When an In atom (bonded to 5 O; to 6 O without the defect; 2.43 Å from the defect) at an O vacancy (charge 0; the missing O was bonded to 2 In and 1 Ga; nearest metals Ga at 1.6 Å, In at 1.9 Å, In at 2.4 Å, Ga at 3.0 Å and Ga at 3.4 Å) in In-Ga-O in the amorphous phase (In:Ga at. ratio 1:2) is calculated with r2SCAN (remark: not checked against measurements; a learned potential made the glass; with the core hole its sign may differ), the initial-state In 1s binding-energy shift (relative to its element's mean in the defect-free film) is 0.48 eV and the initial-state In 1s binding-energy shift (relative to the same atom without the defect) is 0.19 eV.

When an O atom (neighbours In at 2.05 Å (which has 5 O), In at 2.05 Å (4 O), In at 2.19 Å (6 O); 3.08 Å from the defect) at an O vacancy holding one H (charge 0; as H on metal; the missing O was bonded to 2 In and 1 Zn; nearest metals In at 1.9 Å, In at 2.3 Å, Zn at 2.4 Å, In at 3.2 Å and Zn at 3.3 Å) in InGaZnO4 (amorphous, low density, 5.53 g/cm³) is calculated with HSE06 on r2SCAN geometries (remark: not checked against measurements; a learned potential made the glass; this form is never the stable one in HSE06), the isotropic ¹⁷O hyperfine coupling is -34.1 MHz, the principal ¹⁷O hyperfine value (smallest in size) is -17.4 MHz, the principal ¹⁷O hyperfine value (middle in size) is -18.5 MHz and the principal ¹⁷O hyperfine value (largest in size) is -66.3 MHz.

When the recoil ejection of H from the surface of clean Ru(0001) + 4.0 H/nm² (kick along the outward normal to the H atom, which has 3 H-Ru bonds to the surface and is outermost, 0.76 nm² cell at 0 K, one trajectory after a recoil of 3.101 eV) is calculated with r2SCAN molecular dynamics, the kinetic energy of the H along the normal (at 2.28 fs) is 2.55 eV, the kinetic energy of the H along the normal (at 4.98 fs) is 1.49 eV, the kinetic energy of the H along the normal (at 8.82 fs) is 0.61 eV and the kinetic energy of the H along the normal (at 13.66 fs) is 0.30 eV.

When the gas-phase dissociative electron attachment e⁻ + In(C5Me5)Me → InMe + C5Me5⁻ is calculated with ωB97M-V//ωB97X-D3(BJ) (remark: not checked against measurements), the thermochemical threshold energy at 0 K is -0.33 eV.

We ran LDA on tetragonal (P42/nmc) Hf0.5Zr0.5O2 with Al on 6.25% of the cation sites, Gd on 6.25% of the cation sites and compensating vacancies on 3.12% of the O sites (stress-free, one quasi-random Hf14Zr14Al2Gd2O62 cell) (remark: not checked against measurements; the tetragonal cell is distorted, and is tetragonal only on average) and found that its shortest edge of the pseudocubic cell is 5.047 Å, its middle edge of the pseudocubic cell is 5.051 Å and its longest edge of the pseudocubic cell is 5.096 Å.

We ran r2SCAN+rVV10 on the reaction AcOH → C2H3O2* + H* (by C-H scission; AcOH = acetic acid) on bare W(110) surface (1.13 nm² cell) (remark: this method missed its lab check on barriers) and found that its transition-state energy (relative to the separated reactants) is -1.29 eV.

When a Ti_Cd center in wurtzite cadmium selenide is calculated with DD-RSH-CAM (remark: spin-orbit coupling matters here, and is left out; less sure for a partly filled d or f shell; this method missed its lab check), the transition level above valence band (+2/+1) is 0.34 eV, the transition level below conduction band (+2/+1) is 1.77 eV, the transition level above valence band (+1/0) is 1.50 eV and the transition level below conduction band (+1/0) is 0.60 eV. Measurements on CdSe (P63mc) find a defect level above the valence band of 1.69 eV (for Ti, donor (0/+), substitutional on cation site).

We ran optB88-vdW//rev-vdW-DF2 on cyclo[CH(SiCl)CHCHCHCH] adsorbed on Si-terminated ZrSi2(021) (axes c < a < b) (remark: the same calculation in rev-vdW-DF2 missed its lab check) and found that its formation energy (against HCl(g), SiH4(g), CH4(g) and H2(g)) is 3.95 eV.

When ScSi (scandium monosilicide) [Cmcm] (0.2 at.% excess Si) is calculated with RPBE + dilute-defect thermodynamics (remark: the same calculation in r2SCAN missed its lab check on diffusion in compounds; a lower path may exist), the effective activation energy at 300 °C of diffusion by the Si vacancy, formation plus migration (along a) is 6.91 eV, the effective activation energy at 300 °C of diffusion by the Si antisite-vacancy pair, formation plus migration (along a) is 2.00 eV and the effective activation energy at 300 °C of diffusion by the divacancy, formation plus migration (along a) is 4.95 eV.

When CH3N(CH)CH2 adsorption on Ni-terminated δ-Ni2Si(100), axes ordered b < a < c is calculated with optB88-vdW//rev-vdW-DF2 (remark: the same calculation in rev-vdW-DF2 missed its lab check), the formation energy (against CH4(g), NH3(g) and H2(g)) is 2.98 eV.

When an intermediate formed en route from Pt(CH3)2(CO)2 and SiH4 to Pt(SiH3)(CH3)(CO)2 and CH4 in the gas phase (singlet, whose only reacting bonds are the old Pt-C and the new Pt-Si) is calculated with ωB97X-D3(BJ), the Pt-C distance (bond that the reaction breaks) is 2.10 Å, the Pt-C Mayer bond order (bond that the reaction breaks) is 0.82, the H-Si distance (bond that the reaction breaks) is 2.72 Å, the H-Si Mayer bond order (bond that the reaction breaks) is 0.06, the Pt-Si distance (bond that the reaction forms) is 2.41 Å and the Pt-Si Mayer bond order (bond that the reaction forms) is 0.71.

When BaPdAs2 [Cmcm] (r2SCAN structure, axes c < a < b) is calculated with PBEsol + Boltzmann transport with a constant mean free path (remark: not checked against measurements), the transverse orbital magnetoresistance Δρ/ρ (averaged over three axes, with field times mean free path at 100 T nm) is 2.7 %, the transverse orbital magnetoresistance Δρ/ρ (averaged over three axes, with field times mean free path at 1000 T nm) is 55 %, the longitudinal orbital magnetoresistance Δρ/ρ (averaged over three axes, with field times mean free path at 100 T nm) is 1.4 % and the longitudinal orbital magnetoresistance Δρ/ρ (averaged over three axes, with field times mean free path at 1000 T nm) is 23 %.

We ran r2SCAN-D4//ωB97X-D3(BJ) on the gas-phase dissociative electron attachment e⁻ + CF3CH2 → CF3CH + H⁻ (parent molecule: 2,2,2-trifluoroethyl radical) (remark: not checked against measurements) and found that its thermochemical threshold energy at 0 K is 3.99 eV.

We ran DD-PBE0 on interstitial H in amorphous Ga-Zn-O with an Ga/Zn atomic ratio of 1/1 (remark: a learned potential made the glass; not checked against measurements) and found that its standard deviation over sites of the lowest single-hop barrier (charge +1, the proton moves to another O) is 0.29 eV.

We ran RPBE on a 3-atom W cluster on TiN(111), with a full layer of O in the places of the next N, and H on one O in three (unreacted with the surface) (remark: the same calculation in r2SCAN+rVV10 missed its lab check; rests on an intact structure that is metastable against reacting with the surface; an idealized termination; the flat form isn't level) and found that its energy of the heaped or upright form less the flat-lying form is 0.03 eV.

When an O atom (bonded to 1 Ga and 3 Zn at 1.88 to 2.02 Å) in Ga-Zn-O in the amorphous phase (Ga:Zn at. ratio 1:5) (defect-free, quenched sample 1) is calculated with HSE06 on r2SCAN geometries (remark: such values missed their lab check; a learned potential made the glass), the quadrupole coupling C_Q of ¹⁷O is 3.06 MHz.

We ran HSE06-D3(BJ)//r2SCAN+rVV10 on the reaction O-H* + RuO4 → O-RuO3(OH)* on hydroxylated w-ZnO(0001) with 5.6 bridging OH nm⁻² (1.08 nm² cell) (remark: not checked against measurements; other bonds change too; the polar slab has an unscreened field) and found that its reaction energy (from the separated reactants to the adsorbed products, with the surface annealed) is -0.90 eV.

When the reaction O-H* + RuO4 → O-RuO3(OH)* at a full inhibitor layer of benzotriazole (bound by benzotriazole + OH* → C6H4N3* + H2O; 2.1 per nm²), less one molecule per cell, on amorphous SiO2 with 4.1 OH per nm² (1.45 nm² cell) is calculated with rev-vdW-DF2//r2SCAN+rVV10 (remark: not checked against measurements; one patch of a glass that a learned potential made; the reference layer relaxed to a lower form; the slab has a lower form), the transition-state energy (relative to the separated reactants) is 0.86 eV, the activation barrier (from the adsorbed state) is 1.25 eV, the shift of the transition-state energy by the inhibitor (inhibited less uninhibited surface, each at its best site) is 0.15 eV and the reaction energy (from the separated reactants to the adsorbed products) is 0.68 eV.

We ran r2SCAN-D4//ωB97X-D3(BJ) on dissociative ionization of gaseous Mo(CO) to Mo + CO⁺ + 2 e⁻ by electron impact (remark: not checked against measurements) and found that its thermochemical threshold energy at 0 K is 14.48 eV.

When a Va_Si center in beta-silicon nitride (charge -1, spin 1/2, about C1 symmetry, nucleus: Si with 4 N at 1.69 to 1.75 Å, 1.69 Å from the atom with the most spin) is calculated with HSE06 (remark: the isotropic part lacks core polarization), the principal ²⁹Si hyperfine value (smallest in size) is 24.6 MHz, the principal ²⁹Si hyperfine value (middle in size) is 28.5 MHz and the principal ²⁹Si hyperfine value (largest in size) is 30.1 MHz.

When off-center H on Rh's site in RhAl [Pm-3m] is calculated with PBEsol + defect scattering theory (remark: not checked against measurements), the residual resistivity in the dilute limit is 9.73 μΩ cm per at.%.

When the NH3 adlayer on the Al-terminated RuAl(100) surface (1.07 nm² cell) is calculated with optB88-vdW//rev-vdW-DF2 (remark: not checked against measurements; at best metastable in rev-vdW-DF2; the program warned about an electronic state), the mean adsorption energy per adsorbate (negative if bound) (8.4 per nm²) is -0.57 eV.

We ran optB88-vdW//rev-vdW-DF2 on SiCl adsorbed on Mo(110) (1.12 nm² cell) (remark: lies above a mixture of thinner and denser layers in rev-vdW-DF2) and found that its mean formation energy per adsorbate (11.6 per nm², against SiH4(g), HCl(g) and H2(g)) is -1.58 eV.

When self-trapped holes (a peroxide at charge +2) in amorphous In-Ga-Zn oxide (In:Ga:Zn = 3:1:1) (on atoms within a few Å of an O site at the top of the valence band, originally bonded to Zn at 1.93 Å, In at 2.15 Å, In at 2.22 Å, In at 2.26 Å) is calculated with r2SCAN (remark: a learned potential made the glass; not checked against measurements, and a related check on crystals missed; a single hole may be bound too weakly; one site in one model; includes a lasting rearrangement of the glass), the transition level below conduction band (+2/+1) is 1.21 eV and the transition level above valence band (+2/+1) is 0.03 eV.